Calculated properties

When subsurface N migration toward the (110) surface of W (N coverage 5.3 atoms/nm² (3 per cell), most weakly bound atom moving from its most stable subsurface site (depth ≤ 2.15 Å) to its most stable surface site, the rest staying adsorbed) is calculated with BEEF-vdW on rescaled rev-vdW-DF2 geometries (remark: not checked against measurements), the overall barrier (without zero-point energy) is 0.77 eV.